DD-PBE0 gives low-density amorphous InGaZnO4 (5.24 g/cm³) with one O atom replaced by Cl (O site, d(O–Zn) = 2.02, 2.04 Å and d(O–In) = 2.22, 2.23 Å in the pristine structure) (remark: a learned potential made the glass; not checked against measurements; one site in one model) a ΔE for filling V_O with ½Cl2 (q = 0 → +1, EF = E_CBM, negative if favorable) of -2.23 eV and a ΔE for filling V_O with ½Cl2 (q = +2 → +1, EF = E_CBM, negative if favorable) of -3.49 eV.